Calculated properties

* Nb2CS2 (R-3m): r2SCAN+rVV10 relaxation strain of the exfoliated layer -0.2 %, interlayer distance in the bulk crystal 8.56 Å, shortest distance between atoms in adjacent layers 3.51 Å
* LaYGeCl2 (P3m1): r2SCAN+rVV10 relaxation strain of the exfoliated layer -0.6 %, interlayer distance in the bulk crystal 9.03 Å, shortest distance between atoms in adjacent layers 3.59 Å
* MoSeS (R3m): r2SCAN+rVV10 relaxation strain of the exfoliated layer 0.0 %, interlayer distance in the bulk crystal 6.34 Å, shortest distance between atoms in adjacent layers 3.64 Å
* TiNBr (Pmmn): r2SCAN+rVV10 relaxation strain of the exfoliated layer 0.0 %, interlayer distance in the bulk crystal 8.33 Å, shortest distance between atoms in adjacent layers 3.85 Å
* LaZnAsSe (R-3m): r2SCAN+rVV10 relaxation strain of the exfoliated layer -0.3 %, interlayer distance in the bulk crystal 13.16 Å, shortest distance between atoms in adjacent layers 3.91 Å
* SrCaRhGa (R3m): r2SCAN+rVV10 relaxation strain of the exfoliated layer 1.4 %, interlayer distance in the bulk crystal 7.71 Å, shortest distance between atoms in adjacent layers 4.43 Å
* CoPt2Te6 (P-31m): r2SCAN+rVV10 relaxation strain of the exfoliated layer -3.6 %, interlayer distance in the bulk crystal 5.33 Å, shortest distance between atoms in adjacent layers 3.45 Å
* ZrSeS (P63mc): r2SCAN+rVV10 relaxation strain of the exfoliated layer 0.0 %, interlayer distance in the bulk crystal 6.10 Å, shortest distance between atoms in adjacent layers 3.77 Å
* Cu2SbTe2 (P63/mmc): r2SCAN+rVV10 relaxation strain of the exfoliated layer -0.6 %, interlayer distance in the bulk crystal 7.76 Å, shortest distance between atoms in adjacent layers 3.64 Å
* RhSF (P3m1): r2SCAN+rVV10 relaxation strain of the exfoliated layer 0.0 %, interlayer distance in the bulk crystal 4.82 Å, shortest distance between atoms in adjacent layers 3.08 Å
* Zr2GeSiTe2 (P-4m2): r2SCAN+rVV10 relaxation strain of the exfoliated layer -0.6 %, interlayer distance in the bulk crystal 9.78 Å, shortest distance between atoms in adjacent layers 3.90 Å
* BaSr2Zn2Ga2 (R-3m): r2SCAN+rVV10 relaxation strain of the exfoliated layer 1.6 %, interlayer distance in the bulk crystal 12.85 Å, shortest distance between atoms in adjacent layers 4.58 Å